Compound; Space group; System; Functional; Remark; Result; experiment
Ag3Cd; Pm-3m; on the lattice of Ag3In; hybrid DFT (HSE06); -; density of states within about 0.2 eV of the Fermi level 0.224 states/eV per atom; -
NbMo2CrN2; P4mm; -; DFT (r2SCAN); doubtful; "density of states within about 0.2 eV of the Fermi level 0.441 states/eV per atom; spin polarisation near the Fermi level 21.89 %; largest spin moment on one atom 2.739 μB"; -
Nb3Ru3Ga2; R3m; on the lattice of V3Ru3Ga2; DFT (PBEsol); -; density of states within about 0.2 eV of the Fermi level 0.697 states/eV per atom; -
Pd3SeS5; R3; +2% biaxial strain in the (0001) plane, other dimensions held; rev-vdW-DF2; -; "density of states within about 0.2 eV of the Fermi level 0.359 states/eV per atom; energy relative to the unstrained cell 9.547 meV/atom; mean in-plane stress, positive in tension 4.231 GPa"; -
Pd2In3; P-3m1; -1.2% biaxial strain in the (0001) plane; DFT (LDA); -; density of states within about 0.2 eV of the Fermi level 0.289 states/eV per atom; -
Mn2N; Pnnm; +2% biaxial strain in the (001) plane, other dimensions held; MS2; -; "density of states within about 0.2 eV of the Fermi level 0.484 states/eV per atom; spin polarisation near the Fermi level 0.45 %; largest spin moment on one atom 2.524 μB"; unstrained Mn2N (orthorhombic, Pbcn): ordered moment 1.6 μB (for Mn, 120 K)
Zr2Si; I4/mcm; -; DFT (r2SCAN); -; density of states within about 0.2 eV of the Fermi level 0.463 states/eV per atom; -
Pd3Ge; P63/mmc; -; DFT (r2SCAN); -; density of states within about 0.2 eV of the Fermi level 0.320 states/eV per atom; -
La3SnN2; I4/mmm; -; AM05; -; density of states within about 0.2 eV of the Fermi level 0.560 states/eV per atom; -
Pt3TeS3Se2; P3m1; -1% biaxial strain in the (0001) plane; OFR2; -; density of states within about 0.2 eV of the Fermi level 0.142 states/eV per atom; -
TiNbGaC; P-6m2; -; HSEsol; -; density of states within about 0.2 eV of the Fermi level 0.236 states/eV per atom; -
AgCu2GaTe4; I-42m; +2% biaxial strain in the (001) plane, other dimensions held; hybrid DFT (HSE06); -; density of states within about 0.2 eV of the Fermi level 0.542 states/eV per atom; -